Formula  Symmetry  System  Functional  Remark  Substitution energy [eV]
Cd4HgS3Te2  Cm  Se substituting for Te (next to 2 Cd and 2 Hg), 1 in 6  mBEEF  doubtful: it includes the strain energy of another functional's geometry  -0.19
Cd2HgS3  P1  Cu_Cd (site 2 of 3), 1 in 12  LDA  doubtful: it includes the strain energy of another functional's geometry  1.18
hexagonal GaTe  P63/mmc  P substituting for Te, 1 in 16  MACE-MPA-0 (machine-learned potential)  doubtful: it includes the strain energy of another functional's geometry  0.63
Ti5Ge3N  P6_3/mcm  S_N, 1 in 4  SevenNet-l3i5 (machine-learned potential)  -  0.63
HfWTi2C4  R-3m  N_C (next to 3 Hf and 3 Ti), 1 in 16  r2SCAN+SOC  -  -2.02
La2RhBi4  P-4m2  Pb_Bi (site 2 of 3), 1 in 16  r2SCAN+SOC  doubtful: it includes the strain energy of another functional's geometry  0.25
RbK2LaBr6  R3  Ba_La, 1 in 4  r2SCAN+D3(BJ)-ATM  -  3.06
Sc3SiC  Pm-3m  Ge_Si, 1 in 7  r2SCAN+SOC  doubtful: it includes the strain energy of another functional's geometry  -0.36
Ta3B4  Immm  V substituting for Ta (12-fold site), 1 in 15  PBEsol  -  0.26
monoclinic indium orthovanadate  C2/m  Mn_In (site 2 of 2), 1 in 4  PBEsol  -  0.52
SiGe  R3  B substituting for Si (site 3 of 4), 1 in 24  HSE06  doubtful: it includes the strain energy of another functional's geometry  1.04
CaRh2GaSi  I4mm  In_Ga, 1 in 5  BEEF-vdW  -  0.95
Pb3Sn2S2Se3  R3m  Bi_S (next to 6 Pb), 1 in 8  optB86b-vdW  doubtful: it includes the strain energy of another functional's geometry  2.23
TiMoS2Se2  P3m1  Br substituting for S (next to 3 Ti), 1 in 8  PET-OMAD-S (machine-learned potential)  doubtful: it includes the strain energy of another functional's geometry  -0.29
anti-ThCr2Si2-type La2BiO2  -  F_O, 1 in 10  SevenNet-l3i5 (machine-learned potential)  -  -0.48
kesterite Cu2ZnGeTe4  -  Br_Te, 1 in 16  vdW-DF-C09  doubtful: it includes the strain energy of another functional's geometry  -0.59